DFT results

Formula; Space group; System; Theory; Pair binding energy (negative = bound) [eV]
As7Ga8Sb; Fmm2, #42; close pair; PBE; -0.038